Simulation summary

Formula & Case & Method & Remark & Result \\
\hline
aqueous scission of the germanium–oxygen bond in GeH(SiH$_3$)$_2$-OH (a molecular model for SiGe) by HF in the presence of H$_3$O⁺ & 3 further explicit waters, etchant at 1 mol/L, its parts already together, associative path & r2SCAN-D4/SMD//B3LYP-D4 & this method missed its lab check; no saddle was found, so a constrained structure stands in for it & free energy of the second transition state (Ge–O bond breaking) relative to the isolated reactants at 25 °C 19.4 kJ mol⁻¹ \\
the aqueous cleavage of the Si-Ge bond of Si(GeH3)(OH)2-GeH3 (a cluster model of SiGe) by OH⁻ & no further explicit waters, etchant at 1 mol/L, associative path & ωB97M-V/C-PCM//B3LYP-D4 & this method missed its lab check; in ωB97M-V/SMD it lies below a neighboring minimum, so is no barrier from that side; with so few waters the separated reactants lie too high, so the etchant seems too reactive & free energy of the second transition state (Si–Ge bond breaking) relative to the isolated reactants at 25 °C -91.2 kJ mol⁻¹ \\
Si–Si cleavage step in silicon wet etching by aqueous HF with H$_3$O⁺ (cluster model SiH(SiH$_3$)(OH)-SiH$_3$) & 3 further explicit waters, etchant at 1 mol/L, its parts already together, associative path & LC-ωPBE-D3(BJ)/SMD//B3LYP-D4 & this method missed its lab check; in ωB97M-V/SMD it lies below a neighboring minimum, so is no barrier from that side & ΔG(separated reactants → TS2) at 25 °C (H transfer) 63.2 kJ mol⁻¹ \\
Sn-O scission by H$_3$PO$_4$(aq) in Sn(CH$_3$)(OH)$_2$-OSn(OH)$_2$CH$_3$ (Sn-oxo resist cluster model) & 3 further explicit waters, etchant at 1 mol/L, a path on which the metal first binds the new group & LC-ωPBE-D3(BJ)/SMD//B3LYP-D4 & this method missed its lab check; no saddle was found, so a constrained structure stands in for it; includes the metal's uptake of water; the metal may hold too few waters; forms with a further bridge, which can be much lower, were left out & free energy of the second transition state (Sn–O bond breaking) relative to the isolated reactants at 25 °C -28.1 kJ mol⁻¹ \\
the aqueous oxidation of the Si-H bond of SiH(SiH3)F-H (a cluster model of silicon) by HO2⁻ & 3 further explicit waters, etchant at 1 mol/L, multistep oxidation & ωB97M-V/C-PCM//B3LYP-D4 & this method missed its lab check; probably too high, as this functional overestimates saddles with a long O-O bond & ΔG‡ of TS2 for H transfer with O–H formation, Si–H cleavage and O–O cleavage at 25 °C, measured from the separated reactants 35.9 kJ mol⁻¹ \\
the aqueous cleavage of the Si-Si bond of SiH2(SiH3)-SiH3 (a cluster model of silicon) by F⁻ & 2 further explicit waters, etchant at 1 mol/L, associative path & LC-ωPBE-D3(BJ)/SMD//B3LYP-D4 & this method missed its lab check; no saddle was found, so a constrained structure stands in for it & relative Gibbs energy of TS2 (Si-Si cleavage, 25 °C, separated reactants = 0) 106.6 kJ mol⁻¹ \\
the aqueous cleavage of the Ge-Si bond of GeH(SiH3)F-SiH3 (a cluster model of SiGe) by OH⁻ & 3 further explicit waters, etchant at 1 mol/L, associative path & ωB97M-V/SMD//B3LYP-D4 & this method missed its lab check & free energy of the second transition state (Ge–Si bond breaking) relative to the isolated reactants at 25 °C 100.0 kJ mol⁻¹ \\
attack of aqueous F⁻, accompanied by NH$_4$⁺, on SiGe (modeled by the SiH(GeH$_3$)$_2$-GeH$_3$ cluster) with rupture of the Si–Ge bond & 3 further explicit waters, etchant at 1 mol/L, its parts already together, associative path & ωB97M-V/C-PCM//B3LYP-D4 & this method missed its lab check; no saddle was found, so a constrained structure stands in for it & free energy of the second transition state (Si–Ge bond breaking) relative to the isolated reactants at 25 °C 89.6 kJ mol⁻¹ \\
aqueous cleavage of the Si-Sb bond of SiH2(OH)-SbH2 (a cluster model of antimony-doped silicon) by acid hydrolysis with H3O⁺ & 3 further explicit waters, etchant at 1 mol/L, associative path & r2SCAN-D4/SMD//B3LYP-D4 & this method missed its lab check; no saddle was found, so a constrained structure stands in for it; probably too high, as the hydronium must stay beside the bond & ΔG$_{TS2}$ relative to the free reactants (Si-O bond forming, T = 25 °C) 107.5 kJ mol⁻¹ \\
reaction of the F⁻ anion with SiF$_3$–NHCH$_3$ (model compound for SiCN) that cleaves the Si–N linkage in water & 3 further explicit waters, etchant at 1 mol/L, associative path & PBE0-D3(BJ)/SMD//B3LYP-D4 & this method missed its lab check; in ωB97M-V/SMD it lies below a neighboring minimum, so is no barrier from that side & ΔG$_{TS2}$ relative to the free reactants (Si-O bond forming, T = 25 °C) 21.9 kJ mol⁻¹; Gibbs energy ΔG of transition state 3 (involving 3 hydrogen transfers) at 25 °C referenced to the reactants at infinite separation 12.4 kJ mol⁻¹ \\